First-principles data

PBE+U gives LuSc<sub>2</sub>Mn<sub>3</sub>O<sub>9</sub> (space group P6<sub>3</sub>cm) a computed E<sub>g</sub> sampled on the k-grid (possibly larger than the full-zone gap, set to 0 when less than 0.1 eV) of 1.32 eV.
GGA-PBE predicts that La<sub>5</sub>Ni<sub>2</sub>Al<sub>3</sub> (space group Cmcm) has a computed E<sub>g</sub> sampled on the k-grid (possibly larger than the full-zone gap, set to 0 when less than 0.1 eV) of 0.00 eV.
r²SCAN gives Sr2CrOF6 (space group Cc) a computed E<sub>g</sub> sampled on the k-grid (possibly larger than the full-zone gap, set to 0 when less than 0.1 eV) of 0.36 eV.
GGA-PBE gives ZrMn<sub>6</sub>Ga<sub>6</sub> (space group Immm) a computed E<sub>g</sub> sampled on the k-grid (possibly larger than the full-zone gap, set to 0 when less than 0.1 eV) of 0.00 eV.
GGA-PBE predicts that DyMn6In6 (space group Immm) (remark: 4f levels left out) has a computed E<sub>g</sub> sampled on the k-grid (possibly larger than the full-zone gap, set to 0 when less than 0.1 eV) of 0.00 eV.
GGA-PBE predicts that Rh4NiGa2Sb (space group Pbam) has a computed E<sub>g</sub> sampled on the k-grid (possibly larger than the full-zone gap, set to 0 when less than 0.1 eV) of 0.00 eV.
r²SCAN predicts that Rb<sub>2</sub>Mn<sub>6</sub>O<sub>7</sub> (space group P4<sub>2</sub>/mnm) has a computed E<sub>g</sub> sampled on the k-grid (possibly larger than the full-zone gap, set to 0 when less than 0.1 eV) of 0.68 eV.
r²SCAN gives ErCr7O12 (space group Im-3) (remark: 4f levels left out) a computed E<sub>g</sub> sampled on the k-grid (possibly larger than the full-zone gap, set to 0 when less than 0.1 eV) of 0.00 eV.
PBE+U gives K<sub>3</sub>CoNiO<sub>4</sub> (space group Cmcm) a computed E<sub>g</sub> sampled on the k-grid (possibly larger than the full-zone gap, set to 0 when less than 0.1 eV) of 1.98 eV.
PBE+U gives Gd10Os3Ru3Zn4 (space group R3) a computed E<sub>g</sub> sampled on the k-grid (possibly larger than the full-zone gap, set to 0 when less than 0.1 eV) of 0.00 eV.
PBE+U gives Ag<sub>2</sub>CoGeO<sub>4</sub> (space group Pc) a computed E<sub>g</sub> sampled on the k-grid (possibly larger than the full-zone gap, set to 0 when less than 0.1 eV) of 0.22 eV.
PBE+U gives Sc2MnNiO6 (space group P21/c) a computed E<sub>g</sub> sampled on the k-grid (possibly larger than the full-zone gap, set to 0 when less than 0.1 eV) of 1.90 eV.
PBE+U gives Ba<sub>2</sub>NiB<sub>6</sub>O<sub>12</sub> (space group R-3) a computed E<sub>g</sub> sampled on the k-grid (possibly larger than the full-zone gap, set to 0 when less than 0.1 eV) of 4.76 eV.
r²SCAN gives Cr<sub>2</sub>Mn<sub>2</sub>Sb<sub>2</sub>O<sub>9</sub> (space group P-3c1) a computed E<sub>g</sub> sampled on the k-grid (possibly larger than the full-zone gap, set to 0 when less than 0.1 eV) of 0.00 eV.
r²SCAN gives KFeV<sub>2</sub>O<sub>7</sub> (space group P2/c) a computed E<sub>g</sub> sampled on the k-grid (possibly larger than the full-zone gap, set to 0 when less than 0.1 eV) of 1.45 eV.
GGA-PBE gives HoV<sub>2</sub>Fe<sub>10</sub> (space group Immm) (remark: 4f levels left out) a computed E<sub>g</sub> sampled on the k-grid (possibly larger than the full-zone gap, set to 0 when less than 0.1 eV) of 0.00 eV.
GGA-PBE gives BaCoSb (space group Pnma) a computed E<sub>g</sub> sampled on the k-grid (possibly larger than the full-zone gap, set to 0 when less than 0.1 eV) of 0.00 eV.
PBE+U predicts that Mn<sub>2</sub>FeVO<sub>6</sub> (space group P-1) has a computed E<sub>g</sub> sampled on the k-grid (possibly larger than the full-zone gap, set to 0 when less than 0.1 eV) of 1.06 eV.
r²SCAN gives LuCoSi<sub>2</sub>O<sub>7</sub> (space group Cmme) a computed E<sub>g</sub> sampled on the k-grid (possibly larger than the full-zone gap, set to 0 when less than 0.1 eV) of 0.63 eV.
GGA-PBE gives ZrNiC<sub>2</sub> (space group Pnma) a computed E<sub>g</sub> sampled on the k-grid (possibly larger than the full-zone gap, set to 0 when less than 0.1 eV) of 0.00 eV.
r²SCAN predicts that Sr<sub>4</sub>V<sub>2</sub>AgO<sub>9</sub> (space group Fmm2) has a computed E<sub>g</sub> sampled on the k-grid (possibly larger than the full-zone gap, set to 0 when less than 0.1 eV) of 0.00 eV.
r²SCAN predicts that FeZnMn4O8 (space group F-43m) has a computed E<sub>g</sub> sampled on the k-grid (possibly larger than the full-zone gap, set to 0 when less than 0.1 eV) of 0.00 eV.
r²SCAN predicts that MgNi2V2O8 (space group P21/c) has a computed E<sub>g</sub> sampled on the k-grid (possibly larger than the full-zone gap, set to 0 when less than 0.1 eV) of 1.64 eV.
PBE+U predicts that Ca<sub>3</sub>NiTaO<sub>7</sub> (space group I4mm) has a computed E<sub>g</sub> sampled on the k-grid (possibly larger than the full-zone gap, set to 0 when less than 0.1 eV) of 0.00 eV.